Calculated properties

r2SCAN gives orthorhombic Sc₃IrO (Cmcm, no. 63) an elongation ratio of the Wulff shape of 1.12, a flatness of the equilibrium crystal shape of 1.06, a dominant facet family's share of the equilibrium crystal shape (ECS) area of 26 %, a mean specific surface energy of the Wulff polyhedron of 1.396 J/m², a formation energy at a particle size of 5 nm of -1.602 eV/atom and a Wulff crystal sphericity of 0.95.
r²SCAN+rVV10 gives trigonal NaBi₄Te₇ (P3̄m1, no. 164) an atomic volume of 33.9 Å³/atom.
r2SCAN predicts that rhombohedral Ta₈Al (R3̄, no. 148) has a bulk modulus K of 189 GPa.
r²SCAN+U predicts that rhombohedral NiZrO₃ (R3̄, no. 148) has an E_form of -2.67 eV/atom.
r2SCAN predicts that a (211)-oriented surface of tetragonal Mn₂CoB₂ (P4/mbm, no. 127) has a γ_surf of 2.75 J/m².
HSE06 predicts that orthorhombic Bi₃AlO₆ (Cmc2₁, no. 36) has a computed VBM–CBM gap of 3.57 eV.
the study of adsorption in HSE06+D4 (starting from r²SCAN's structures) gives a (110)-oriented surface of monoclinic rubidium trimolybdate (Rb₂Mo₃O₁₀) (C2/c, no. 15) a CO adsorption energy (HSE06+D4) of -0.20 eV.
r2SCAN predicts that a (112)-oriented surface of tetragonal Re₃Fe (I4/mmm, no. 139) has a γ_surf of 2.81 J/m².
r²SCAN+rVV10 gives tetragonal Mg₂₃Zn₈FeTe₃₂ (P4̄2m, no. 111) (remark: the magnetic order is undecided) a maximum local magnetic moment of 3.41 Bohr magnetons, a magnetization of 0.02 T and a min(E_non-FM) − E_FM of 0.0 meV per magnetic atom.
r2SCAN predicts that orthorhombic zinc chromate (ZnCrO₄) (Cmcm, no. 63) has an atomic volume of 11.9 Å³/atom.
r²SCAN+rVV10 gives trigonal Mg₃SeS₂ (P3̄m1, no. 164) a bulk modulus K of 76 GPa.
r2SCAN gives monoclinic barium thiocyanate (Ba(SCN)₂) (C2/c, no. 15) a modulus of elasticity in shear of 10 GPa and a Young's modulus E of 25 GPa.
r2SCAN gives trigonal KCu₄S₄ (P3̄m1, no. 164) an atomic volume of 17.9 Å³/atom.
r2SCAN gives HfZr5N3 (Cmmm) an E_form of -1.38 eV/atom.
HSE06 predicts that orthorhombic MgCd₂Se₃ (Cmc2₁, no. 36) has a computed min. direct gap of 2.28 eV and a computed fundamental gap including spin–orbit effects of 2.15 eV.
r²SCAN+rVV10 gives monoclinic sodium tetrafluoroantimonate (NaSbF₄) (P2₁/c, no. 14) a bulk modulus K of 21 GPa.
r2SCAN predicts that the (100) surface of YMg8Cu4 (I4/mmm) has a γ_surf of 1.00 J/m².
HSEsol gives orthorhombic CsCuSe (Pmma, no. 51) a magnetic moment of 0.00 Bohr magnetons per atom.
r2SCAN predicts that a (011̄5)-oriented surface of rhombohedral Nb₄Re (R3̄m, no. 166) has a γ_surf of 2.58 J/m².
RPBE predicts that a (001)-oriented surface of monoclinic Tm₂Rh₃Ge₅ (C2/c, no. 15) has a RPBE adsorption energy of O of -0.20 eV, an energy of adsorption of CO (GGA-RPBE) of -1.01 eV and an E_ads(O) − E_ads(CO) (RPBE) of 0.81 eV.
HSEsol predicts that triclinic LiBa₁₅Sn₈Te₂₄ (P1, no. 1) has an atomic volume of 39.5 Å³/atom.
r²SCAN+rVV10 predicts that a (012)-oriented surface of monoclinic GeC₆P₂H₁₈Cl₄ (P2₁/c, no. 14) has a γ_surf of 0.16 J/m².
r²SCAN+U predicts that a (101̄)-oriented surface of monoclinic FeGa₂(PO₄)₃ (C2, no. 5) has a γ_surf of 0.78 J/m².
r²SCAN+U predicts that Li7W5O16 (P-1) has a density of 6.61 g/cm3 and an E_hull (compound itself excluded from the hull) of 90 meV atom⁻¹.